Calculated properties

r2SCAN meta-GGA predicts that a Ga atom (neighbours O at 1.90, 1.98, 1.99, 2.00 and 2.00 Å; nearest metal Ga at 3.22 Å) in amorphous indium-gallium oxide (1:2 In:Ga) (defect-free, quenched sample 3) (remark: not checked against measurements; a learned potential made the glass) has an initial-state Ga 1s core-level shift (CLS) from the mean Ga binding energy in the defect-free film of 0.34 eV.
r2SCAN meta-GGA gives a Ga atom (bonded to 4 O; to 5 O without the defect; 2.59 Å from the defect) at an O vacancy with two H 4.2 and 7.2 Å away (charge +2; as one H on metal and a hydroxyl; the missing O was bonded to 3 Ga; the metals nearest to the vacant site are Ga at 1.9 Å, Ga at 2.2 Å, Ga at 2.3 Å, Ga at 3.0 Å and Ga at 3.0 Å) in amorphous indium-gallium oxide (1:5 In:Ga) (remark: not checked against measurements; a learned potential made the glass; without the cell's charged background, about 0.2 eV higher per unit of positive charge; with the core hole its sign may differ) an initial-state Ga 1s core-level shift (CLS) from the mean Ga binding energy in the defect-free film of 0.22 eV and an initial-state chemical shift of the Ga 1s XPS binding energy from the same atom's defect-free value of 0.24 eV.
r2SCAN meta-GGA predicts that a Ga atom (bonded to 5 O; 3.55 Å from the defect) at interstitial H (charge -1; as H on metal; nearest metals Ga at 1.5 Å, Ga at 2.7 Å, Ga at 2.8 Å, Ga at 3.2 Å and Zn at 3.4 Å) in amorphous gallium-zinc oxide (5:1 Ga:Zn) (remark: not checked against measurements; a learned potential made the glass; usually not the lowest form at this charge; without the cell's charged background, about 0.2 eV higher per unit of positive charge; with the core hole its sign may differ) has an initial-state Ga 1s core-level shift (CLS) from the mean Ga binding energy in the defect-free film of 0.19 eV and an initial-state chemical shift of the Ga 1s XPS binding energy from the same atom's defect-free value of -0.05 eV.
r2SCAN meta-GGA gives a Ga atom (bonded to 4 O; 2.46 Å from the defect) at an O vacancy holding two H (charge +2; as one H on metal and a hydroxyl; the missing O was bonded to 2 Ga and 1 Zn; nearest metals Ga at 1.9 Å, Ga at 1.9 Å, Ga at 2.9 Å, Zn at 3.0 Å and Zn at 3.3 Å) in amorphous gallium-zinc oxide (1:2 Ga:Zn) (remark: not checked against measurements; a learned potential made the glass; without the cell's charged background, about 0.2 eV higher per unit of positive charge; with the core hole its sign may differ) an initial-state Ga 1s core-level shift (CLS) from the mean Ga binding energy in the defect-free film of 0.34 eV and an initial-state chemical shift of the Ga 1s XPS binding energy from the same atom's defect-free value of 0.23 eV.
r2SCAN meta-GGA predicts that a Ga atom (neighbours O at 1.83, 1.85, 1.87 and 1.88 Å; nearest metal Ga at 2.87 Å; 3.97 Å from the defect) at interstitial H (charge +1; as a hydroxyl; nearest metals Ga at 2.3 Å, Ga at 2.4 Å, Ga at 2.6 Å, Zn at 2.6 Å and Zn at 3.0 Å) in amorphous Ga-Zn oxide (Ga:Zn = 2:1) (remark: not checked against measurements; a learned potential made the glass; without the cell's charged background, about 0.2 eV higher per unit of positive charge; with the core hole its sign may differ) has an initial-state Ga 1s core-level shift (CLS) from the mean Ga binding energy in the defect-free film of 0.08 eV and an initial-state chemical shift of the Ga 1s XPS binding energy from the same atom's defect-free value of 0.37 eV.
r2SCAN meta-GGA predicts that a Ga atom (bonded to 5 O; 3.59 Å from the defect) at interstitial H (charge +1; as a hydroxyl; nearest metals In at 2.6 Å, In at 2.6 Å, In at 2.6 Å, Zn at 2.7 Å and Zn at 3.0 Å) in a-InGaZnO₄ (cooling rate 3 K/ps) (remark: not checked against measurements; a learned potential made the glass; without the cell's charged background, about 0.2 eV higher per unit of positive charge; with the core hole its sign may differ) has an initial-state Ga 1s core-level shift (CLS) from the mean Ga binding energy in the defect-free film of -0.12 eV and an initial-state chemical shift of the Ga 1s XPS binding energy from the same atom's defect-free value of 0.04 eV.
r2SCAN meta-GGA gives a Ga atom (bonded to 5 O; 3.55 Å from the defect) at an O vacancy holding two H (charge 0; as two H on metals; the missing O was bonded to 2 In and 1 Ga; nearest metals Ga at 1.9 Å, In at 2.0 Å, In at 2.1 Å, In at 3.4 Å and In at 3.8 Å) in amorphous indium-gallium oxide (2:1 In:Ga) (remark: not checked against measurements; a learned potential made the glass; the structure isn't a minimum in HSE06; includes a lasting rearrangement of the glass; with the core hole its sign may differ) an initial-state Ga 1s core-level shift (CLS) from the mean Ga binding energy in the defect-free film of -0.06 eV and an initial-state chemical shift of the Ga 1s XPS binding energy from the same atom's defect-free value of 0.06 eV.
r2SCAN meta-GGA gives a Ga atom (bonded to 6 O; 2.62 Å from the defect) at interstitial H (charge +1; as a hydroxyl; nearest metals Ga at 2.4 Å, In at 2.6 Å, Ga at 2.6 Å, In at 2.9 Å and In at 2.9 Å) in amorphous In-Ga-Zn-O (In:Ga:Zn = 3:1:1) (remark: not checked against measurements; a learned potential made the glass; without the cell's charged background, about 0.2 eV higher per unit of positive charge; with the core hole its sign may differ) an initial-state Ga 1s core-level shift (CLS) from the mean Ga binding energy in the defect-free film of -0.09 eV and an initial-state chemical shift of the Ga 1s XPS binding energy from the same atom's defect-free value of 0.23 eV.
r2SCAN meta-GGA predicts that a Ga atom (bonded to 4 O; to 5 O without the defect; 2.74 Å from the defect) at interstitial H (charge -1; as H on metal; nearest metals Ga at 1.5 Å, Ga at 2.2 Å, Ga at 2.7 Å, Ga at 2.8 Å and Ga at 2.9 Å) in amorphous Ga₂O₃ (a-Ga₂O₃) (remark: not checked against measurements; a learned potential made the glass; usually not the lowest form at this charge; without the cell's charged background, about 0.2 eV higher per unit of positive charge; with the core hole its sign may differ) has an initial-state Ga 1s core-level shift (CLS) from the mean Ga binding energy in the defect-free film of 0.43 eV and an initial-state chemical shift of the Ga 1s XPS binding energy from the same atom's defect-free value of 0.00 eV.
r2SCAN meta-GGA predicts that a Ga atom (with a share of the trapped electrons; neighbours O at 1.88, 1.93 and 2.02 Å; nearest metal Zn at 2.65 Å; 1.6 Å from the defect) at an O vacancy (charge 0; the missing O was bonded to 1 In, 1 Ga and 1 Zn; nearest metals Zn at 1.6 Å, Ga at 1.6 Å, In at 2.2 Å, Ga at 3.2 Å and Ga at 3.7 Å) in amorphous In-Ga-Zn-O (In:Ga:Zn = 3:2:1) (remark: not checked against measurements; a learned potential made the glass; with the core hole its sign may differ) has an initial-state Ga 1s core-level shift (CLS) from the mean Ga binding energy in the defect-free film of 0.14 eV and an initial-state chemical shift of the Ga 1s XPS binding energy from the same atom's defect-free value of 0.29 eV.
r2SCAN meta-GGA predicts that a Ga atom (bonded to 4 O; 3.50 Å from the defect) at an O vacancy holding one H (charge +1; as H on metal; the missing O was bonded to 2 Ga and 1 Zn; nearest metals Ga at 1.5 Å, Ga at 2.1 Å, Zn at 2.3 Å, Ga at 3.3 Å and Ga at 3.4 Å) in amorphous gallium-zinc oxide (1:1 Ga:Zn) (remark: not checked against measurements; a learned potential made the glass; without the cell's charged background, about 0.2 eV higher per unit of positive charge; with the core hole its sign may differ) has an initial-state Ga 1s core-level shift (CLS) from the mean Ga binding energy in the defect-free film of -0.07 eV and an initial-state chemical shift of the Ga 1s XPS binding energy from the same atom's defect-free value of 0.15 eV.
r2SCAN meta-GGA gives a Ga atom (bonded to 5 O; to 4 O without the defect; 3.74 Å from the defect) at interstitial H (charge -1; as a hydroxyl; nearest metals In at 2.5 Å, In at 2.5 Å, In at 2.6 Å, In at 2.8 Å and Ga at 3.0 Å) in amorphous indium-gallium oxide (1:1 In:Ga) (remark: not checked against measurements; a learned potential made the glass; metals trap two of the electrons, and in HSE06 such forms are almost never as stable as charge +1; includes a lasting rearrangement of the glass; without the cell's charged background, about 0.2 eV higher per unit of positive charge; with the core hole its sign may differ) an initial-state Ga 1s core-level shift (CLS) from the mean Ga binding energy in the defect-free film of -0.02 eV and an initial-state chemical shift of the Ga 1s XPS binding energy from the same atom's defect-free value of -0.33 eV.
r2SCAN meta-GGA predicts that a Ga atom (bonded to 4 O; 3.42 Å from the defect) at an O vacancy with one H 3.4 Å away (charge -1; as H on metal; the missing O was bonded to 2 In, 1 Ga and 1 Zn; the metals nearest to the vacant site are In at 1.5 Å, In at 1.8 Å, In at 2.6 Å, In at 2.8 Å and Ga at 3.4 Å) in amorphous In-Ga-Zn-O (In:Ga:Zn = 2:3:1) (remark: not checked against measurements; a learned potential made the glass; metals trap two of the electrons, and in HSE06 such forms are almost never as stable as charge +1; without the cell's charged background, about 0.2 eV higher per unit of positive charge; with the core hole its sign may differ) has an initial-state Ga 1s core-level shift (CLS) from the mean Ga binding energy in the defect-free film of 0.45 eV and an initial-state chemical shift of the Ga 1s XPS binding energy from the same atom's defect-free value of 0.12 eV.
r2SCAN meta-GGA predicts that a Ga atom (bonded to 4 O; to 5 O without the defect; 2.07 Å from the defect) at an O vacancy with two H 2.2 and 4.7 Å away (charge +2; as one H on metal and a hydroxyl; the missing O was bonded to 2 In, 1 Ga and 1 Zn; the metals nearest to the vacant site are Zn at 2.0 Å, Ga at 2.1 Å, In at 2.5 Å, In at 2.9 Å and Ga at 3.2 Å) in amorphous In-Ga-Zn-O (In:Ga:Zn = 1:2:1) (remark: not checked against measurements; a learned potential made the glass; without the cell's charged background, about 0.2 eV higher per unit of positive charge; with the core hole its sign may differ) has an initial-state Ga 1s core-level shift (CLS) from the mean Ga binding energy in the defect-free film of 0.35 eV and an initial-state chemical shift of the Ga 1s XPS binding energy from the same atom's defect-free value of 0.10 eV.
r2SCAN meta-GGA predicts that a Ga atom (with a share of the trapped electrons; neighbours O at 1.90, 1.93 and 1.96 Å; nearest metal Ga at 2.42 Å; 1.24 Å from the defect) at an O vacancy (charge 0; the missing O was bonded to 3 Ga; nearest metals Ga at 1.2 Å, Ga at 1.7 Å, Ga at 3.0 Å, Zn at 3.1 Å and Ga at 3.5 Å) in amorphous In-Ga-Zn-O (In:Ga:Zn = 1:4:1) (remark: not checked against measurements; a learned potential made the glass; with the core hole its sign may differ) has an initial-state Ga 1s core-level shift (CLS) from the mean Ga binding energy in the defect-free film of 0.07 eV and an initial-state chemical shift of the Ga 1s XPS binding energy from the same atom's defect-free value of 0.10 eV.
r2SCAN meta-GGA gives a Ga atom (bonded to 5 O; 3.44 Å from the defect) at interstitial H (charge -1; as a hydroxyl; nearest metals Ga at 2.3 Å, Ga at 2.4 Å, In at 2.8 Å, In at 3.0 Å and In at 3.1 Å) in amorphous indium-gallium oxide (3:1 In:Ga) (remark: not checked against measurements; a learned potential made the glass; it may ionize in a larger cell; metals trap two of the electrons, and in HSE06 such forms are almost never as stable as charge +1; without the cell's charged background, about 0.2 eV higher per unit of positive charge; with the core hole its sign may differ) an initial-state Ga 1s core-level shift (CLS) from the mean Ga binding energy in the defect-free film of 0.22 eV and an initial-state chemical shift of the Ga 1s XPS binding energy from the same atom's defect-free value of -0.02 eV.